Simulation summary

Mg$_{3}$PtAu$_{2}$(110) surface (P4/mmm, No. 123), thickness t = 9.0 Å
functional: r²SCAN
remark: doubtful
density of electronic states g(E) within roughly 0.2 eV on either side of the Fermi level: 0.389 states/eV per atom